Calculated properties

zinc-blende AlP [F-43m], Pb on Al's site by DD-RSH-CAM → distance from the Pb atom to its nearest neighbour, P (charge +1) 2.57 Å, displacement of the Pb atom from the lattice site (charge +1) 0.07 Å, distance from the Pb atom to its nearest neighbour, P (charge -1) 2.66 Å, displacement of the Pb atom from the lattice site (charge -1) 0.59 Å